Formula	System	Functional	Remark	Result
a-InGaO (In:Ga = 1:2)	O atom (bonded to 2 Ga at 1.77 to 1.78 Å), quenched structure 8, no defects	r2SCAN	such values missed their lab check; a learned potential made the glass; the sign means little, as η is near 1	¹⁷O C_Q -5.05 MHz; η (EFG) 0.94
hydroxyl-covered hexagonal La₂O₃(0001) bearing 10.0 OH groups per square nanometer	F atom (bonded to La of the surface; accepting 3 H bonds from O) of reacted HF (split into F (on La) and H (on O)), surface concentration Γ = 0.83 nm⁻²	HSE06 ΔSCF on r²SCAN+rVV10 geometries	its lab check passed, but had no case like this; one of several forms of this termination; the surface is metastable, as it has a lower form; other products may be lower; a little less sure, as it converged slowly	F 1s core ionization energy (relative to the vacuum level of the surface with no adsorbate, calibrated using one experimental peak) 687.11 eV